Calculations on a freestanding sheet of HfZrSe₂Te₂ (both in-plane lattice constants changed by +2.4%) with GGA-PBE yield an electron affinity of 4.80 eV.

Calculations on a freestanding sheet of BiSb₅Se₃Te₆ (uniaxial strain of -1.5% parallel to the shortest primitive vector) with GGA-PBEsol yield an electron affinity of 4.33 eV.

Calculations on a freestanding sheet of W₂SSe₃ with GGA-PBE (remark: doubtful) yield an electron affinity of 3.48 eV.

With MS2, we obtain for a freestanding sheet of InGaSe₂ (remark: doubtful) an electron affinity of 4.20 eV.

With GGA-PBEsol, we obtain for a freestanding sheet of Hf₂ZrSnS₈ an electron affinity of 5.61 eV.

With HSE06@PBE, we obtain for a freestanding sheet of Ga₆TeSe₂S₃ (uniaxial strain of +0.8% parallel to the shortest primitive vector) (remark: doubtful) an electron affinity of 3.88 eV.

With GGA-PBEsol, we obtain for a freestanding sheet of CuBr an electron affinity of 3.76 eV.

With GGA-PBEsol, we obtain for a sheet of WSSe (-2% biaxial strain in its plane) (remark: doubtful) an electron affinity of 4.05 eV.

With HSE, we obtain for a freestanding sheet of BiI₃ an electron affinity of 3.94 eV.

With GGA-PBEsol, we obtain for a sheet of InS (on the lattice of InSe) an electron affinity of 5.16 eV.

With GGA-PBEsol, we obtain for a freestanding sheet of GeS (at the lattice parameters of GeSe) an electron affinity of 3.60 eV.

Calculations on a freestanding sheet of WMo₃O₁₂ with HSE (remark: doubtful) yield an electron affinity of 7.97 eV.

With HSE, we obtain for a freestanding sheet of Sn₃SSe₅ (remark: doubtful) an electron affinity of 5.19 eV.

Calculations on a freestanding sheet of HgSbSeS₂ with HSE06@PBE yield an electron affinity of 4.52 eV.

With RPBE+D3, we obtain for a sheet of Sb3GaSe4Te2 (+3% biaxial strain in its plane) (remark: doubtful) an electron affinity of 4.22 eV.

Calculations on a freestanding sheet of HfSTe with RPBE (remark: doubtful) yield an electron affinity of 4.57 eV.

With r²SCAN, we obtain for a sheet of WTe2 (+1% biaxial strain in its plane) an electron affinity of 3.89 eV.

Calculations on a freestanding sheet of In₃AlGa₂Se₆ (both in-plane lattice constants changed by +4.8%) with GGA-PBEsol (remark: doubtful) yield an electron affinity of 4.91 eV.

With GGA-PBEsol, we obtain for a freestanding sheet of HSnPO₃ (+2.25% in-plane uniaxial strain perpendicular to the shortest lattice vector, other dimensions fixed) an electron affinity of 2.04 eV.

Calculations on a freestanding sheet of GaSbSeTe₂ with GGA-PBE (remark: doubtful) yield an electron affinity of 4.97 eV.

With DFT-LDA, we obtain for a sheet of Sc2SeTe2 (remark: doubtful) an electron affinity of 4.98 eV.

With GGA-PBEsol, we obtain for a freestanding sheet of MoS₂ (at the lattice parameters of MoSe₂) an electron affinity of 4.79 eV.

Calculations on a freestanding sheet of Ge₄S₂SeTe with GGA-PBE yield an electron affinity of 3.37 eV.

With HSE06@PBE, we obtain for a freestanding sheet of WSe₂ an electron affinity of 3.19 eV.

With HSE06@PBE, we obtain for a freestanding sheet of ZnBi₂Te₄ (both in-plane lattice constants changed by +1.2%) an electron affinity of 4.33 eV.

Calculations on a sheet of GeSnSe4 (on the lattice of ZrSnSe4) with GGA-PBEsol yield an electron affinity of 5.80 eV.

With PBE+SOC, we obtain for a sheet of ZrSSe an electron affinity of 5.13 eV.

Calculations on a freestanding sheet of InSbSe₂Te with PW91 (remark: doubtful) yield an electron affinity of 5.00 eV.

Calculations on a sheet of Sb2Te3 with HSE06@PBE yield an electron affinity of 4.18 eV.

Calculations on a freestanding sheet of Bi₂Br₃I₃ (+1.2% in-plane uniaxial strain perpendicular to the shortest lattice vector) with HSE06@PBE (remark: doubtful) yield an electron affinity of 3.89 eV.

Calculations on a freestanding sheet of WMoS₂Se₂ with GGA-PBEsol yield an electron affinity of 3.95 eV.

With GGA-PBEsol, we obtain for a freestanding sheet of ScSbSeTe₂ (both in-plane lattice constants changed by +1%) (remark: doubtful) an electron affinity of 4.13 eV.